{"formula": "Ag2HgSnSe4", "sg": "Pmn21", "case": "carriers: electrons", "xc": "DFT-HSE06", "smallest HSE06 direct gap between the first and second conduction bands near the band edge (up to 5 eV) [eV]": 1.16}
{"formula": "RaTi₂O₅", "sg": "Pnma, #62", "xc": "DFT-HSE06", "smallest HSE06 direct gap between the first and second conduction bands near the band edge (up to 5 eV) [eV]": 0.00}
{"formula": "Ag₂HfTe₃", "sg": "C2/m, #12", "case": "carriers: electrons", "xc": "DFT-HSE06", "smallest HSE06 direct gap between the first and second conduction bands near the band edge (up to 5 eV) [eV]": 0.28}
{"formula": "langasite-type barium niobium gallium silicate", "xc": "DFT-HSE06", "smallest HSE06 direct gap between the first and second conduction bands near the band edge (up to 5 eV) [eV]": 0.11}
{"formula": "Y3Ga5O12", "sg": "Ia-3d", "xc": "DFT-HSE06", "smallest HSE06 direct gap between the first and second conduction bands near the band edge (up to 5 eV) [eV]": 1.17}
{"formula": "erbium dititanate pyrochlore", "xc": "DFT-HSE06", "remark": "without spin-orbit coupling", "smallest HSE06 direct gap between the first and second conduction bands near the band edge (up to 5 eV) [eV]": 0.00}
{"formula": "ScGaO3", "sg": "C2/m", "xc": "DFT-HSE06", "smallest HSE06 direct gap between the first and second conduction bands near the band edge (up to 5 eV) [eV]": 0.67}
{"formula": "corundum-type Mg₄Ta₂O₉", "xc": "DFT-HSE06", "smallest HSE06 direct gap between the first and second conduction bands near the band edge (up to 5 eV) [eV]": 0.22}
{"formula": "BaNd₂ZnO₅", "sg": "I4/mcm, #140", "xc": "DFT-HSE06", "remark": "without spin-orbit coupling", "smallest HSE06 direct gap between the first and second conduction bands near the band edge (up to 5 eV) [eV]": 0.99}
{"formula": "AuPO4", "sg": "C2/c", "xc": "DFT-HSE06", "smallest HSE06 direct gap between the first and second conduction bands near the band edge (up to 5 eV) [eV]": 0.31}
{"formula": "CuGe₁₂Si₁₆P₃", "sg": "P1, #1", "case": "carriers: electrons", "xc": "DFT-HSE06", "smallest HSE06 direct gap between the first and second conduction bands near the band edge (up to 5 eV) [eV]": 0.20}
{"formula": "Sr2Mg(BO3)2", "sg": "C2/m", "xc": "DFT-HSE06", "smallest HSE06 direct gap between the first and second conduction bands near the band edge (up to 5 eV) [eV]": 0.35}
{"formula": "InP₃O₉ (indium metaphosphate)", "sg": "Cc, #9", "xc": "DFT-HSE06", "smallest HSE06 direct gap between the first and second conduction bands near the band edge (up to 5 eV) [eV]": 1.36}
{"formula": "orthorhombic calcium zirconium oxide", "xc": "DFT-HSE06", "smallest HSE06 direct gap between the first and second conduction bands near the band edge (up to 5 eV) [eV]": 0.11}
{"formula": "dolomite-type MgSn(BO₃)₂", "xc": "DFT-HSE06", "smallest HSE06 direct gap between the first and second conduction bands near the band edge (up to 5 eV) [eV]": 2.71}
{"formula": "CuTaO₃", "sg": "C2/m, #12", "xc": "DFT-HSE06", "smallest HSE06 direct gap between the first and second conduction bands near the band edge (up to 5 eV) [eV]": 0.43}